First-principles data

According to r2SCAN+rVV10, Cc Cu2SnS3(010) on R-3c LaAlO3(10-14) has a work of separation of 1.35 J/m^2, a minimum interfacial distance of 2.13 angstrom and an interface dipole Δ of 1.14 eV.
According to r2SCAN+rVV10, tetragonal MoSi2(001) covered by bcc Cr(100) has a work of separation of 3.87 J/m^2, a minimum interfacial distance of 2.30 angstrom and a contact potential difference V_CPD of -0.767 eV.
At the r2SCAN+rVV10 level, rock-salt MgO(100) covered by trigonal Co2AlSi2(01-11) (remark: this method failed a lab check: work of separation) shows a work of separation of 0.965 J/m^2.
According to r2SCAN+rVV10, α-Li3N(10-10) covered by fcc Pt(110) (remark: this method failed a lab check: work of separation) has a work of separation of 2.51 J/m^2.
At the r2SCAN+rVV10 level, orthorhombic Ta3N5(001) covered by spinel MgSc2S4(110) shows a work of separation of 0.925 J/m^2, a minimum interfacial distance of 2.19 angstrom and an interface dipole Δ of 0.556 eV.
At the r2SCAN+rVV10 level, trigonal SrMg2Sb2(10-11) covered by trigonal Ho2O2Se(01-11) shows a work of separation of 0.676 J/m^2, a minimum interfacial distance of 1.98 angstrom and an interface dipole Δ of 0.109 eV.
At the r2SCAN+rVV10 level, monoclinic As2Te3(100) covered by cubic BaO(100) shows a work of separation of 0.333 J/m^2, a minimum interfacial distance of 2.13 angstrom and an interface dipole Δ of -1.66 eV.
At the r2SCAN+rVV10 level, MAX-phase V2GaC(0001) covered by cubic ScPd3(111) shows a work of separation of 4.51 J/m^2, a minimum interfacial distance of 2.67 angstrom and a contact potential difference V_CPD of -0.430 eV.
At the r2SCAN+rVV10 level, tetragonal BaHfN2(001) covered by hexagonal Ho(10-10) (remark: this method failed a lab check: work of separation) shows a work of separation of 1.31 J/m^2.
At the r2SCAN+rVV10 level, Fdd2 Ba3P4(110) on P42/mnm TiO2(110) shows a work of separation of 0.876 J/m^2, a minimum interfacial distance of 2.63 angstrom and an interface dipole Δ of -1.81 eV.
According to r2SCAN+rVV10, Pm-3m RuAl(100) on F-43m GaP(100), fit 2 (remark: this method failed a lab check: work of separation) has a work of separation of 4.31 J/m^2.
At the r2SCAN+rVV10 level, cubic Nb3Ge(100) covered by hexagonal Ti2AlC(0001) shows a work of separation of 4.24 J/m^2, a minimum interfacial distance of 2.76 angstrom and a contact potential difference V_CPD of 0.780 eV.
At the r2SCAN+rVV10 level, monoclinic ZnWO4(010) covered by fcc Au(111) (remark: this method failed a lab check: work of separation) shows a work of separation of 0.594 J/m^2.
At the r2SCAN+rVV10 level, hexagonal CdS(0001)A covered by hexagonal Zr(0001) (remark: this method failed a lab check: work of separation) shows a work of separation of 2.75 J/m^2.
According to r2SCAN+rVV10, tetragonal Ag4SiO4(101) covered by orthorhombic PbCl2(001) has a work of separation of 0.782 J/m^2, a minimum interfacial distance of 2.33 angstrom and an interface dipole Δ of -0.405 eV.
At the r2SCAN+rVV10 level, rhombohedral NaInSe2(10-14) covered by bcc Nb(110) (remark: this method failed a lab check: work of separation) shows a work of separation of 2.09 J/m^2.
According to r2SCAN+rVV10, β-YSF(10-10) covered by tetragonal Ga2AsP(100) [zincblende (110)] has a work of separation of 0.777 J/m^2, a minimum interfacial distance of 2.29 angstrom and an interface dipole Δ of -0.00654 eV.
At the r2SCAN+rVV10 level, cubic GaP(110) covered by cubic PdCu3(110) (remark: this method failed a lab check: work of separation) shows a work of separation of 2.23 J/m^2.
At the r2SCAN+rVV10 level, tetragonal CuInSe2(110) covered by rhombohedral NaErS2(10-14) shows a work of separation of 0.567 J/m^2, a minimum interfacial distance of 2.32 angstrom and an interface dipole Δ of -1.17 eV.
At the r2SCAN+rVV10 level, hexagonal WS2(0001) covered by trigonal Ge2As2Te5(0001) shows a work of separation of 0.282 J/m^2, a minimum interfacial distance of 3.55 angstrom and an interface dipole Δ of -0.0524 eV.
According to r2SCAN+rVV10, cubic CdTe(110) covered by α-ThSiO4(100) has a work of separation of 0.804 J/m^2, a minimum interfacial distance of 2.26 angstrom and an interface dipole Δ of -0.432 eV.
At the r2SCAN+rVV10 level, R-3 MnTiO3(01-12) on P63/mmc WSe2(0001) shows a work of separation of 0.465 J/m^2, a minimum interfacial distance of 2.98 angstrom and an interface dipole Δ of 0.206 eV.
According to r2SCAN+rVV10, Fm-3m Ir2P(100) on I4/mmm Ba3In2O6(001) (remark: this method failed a lab check: work of separation) has a work of separation of 1.61 J/m^2.
At the r2SCAN+rVV10 level, spinel Mg2GeO4(110) covered by perovskite GdScO3(001) shows a work of separation of 2.99 J/m^2, a minimum interfacial distance of 1.81 angstrom and an interface dipole Δ of -1.32 eV.
At the r2SCAN+rVV10 level, R-3m TlBiS2(01-12) on Fm-3m CaS(100) shows a work of separation of 0.628 J/m^2, a minimum interfacial distance of 2.76 angstrom and an interface dipole Δ of 1.07 eV.
According to r2SCAN+rVV10, R-3m RbNdSe2(0001) on F-43m AlP(111)A, fit 2 has a work of separation of 0.196 J/m^2, a minimum interfacial distance of 3.35 angstrom and an interface dipole Δ of -0.969 eV.
According to r2SCAN+rVV10, monoclinic Nb2O5(100) covered by cubic CoAl2O4(111) has a work of separation of 1.62 J/m^2, a minimum interfacial distance of 1.83 angstrom and an interface dipole Δ of 0.781 eV.
According to r2SCAN+rVV10, cubic LaMg(110) covered by cubic CoSi2(111), lattice match 4 has a work of separation of 2.98 J/m^2, a minimum interfacial distance of 2.50 angstrom and a contact potential difference V_CPD of 1.90 eV.
According to r2SCAN+rVV10, cubic Mg3NF3(100) covered by cubic BaSnO3(100) has a work of separation of 3.34 J/m^2, a minimum interfacial distance of 2.06 angstrom and an interface dipole Δ of 0.682 eV.
At the r2SCAN+rVV10 level, P2/c YTaO4(010) on P42/mnm TiO2(100) shows a work of separation of 0.682 J/m^2, a minimum interfacial distance of 1.98 angstrom and an interface dipole Δ of -0.430 eV.
At the r2SCAN+rVV10 level, P21/m MoTe2(001) on Fm-3m CoSi2(110) shows a work of separation of 1.02 J/m^2, a minimum interfacial distance of 2.41 angstrom and a contact potential difference V_CPD of -0.310 eV.
According to r2SCAN+rVV10, trigonal CaMg2Sb2(0001) covered by cubic Cs2GeF6(111) has a work of separation of 0.227 J/m^2, a minimum interfacial distance of 2.14 angstrom and an interface dipole Δ of -1.66 eV.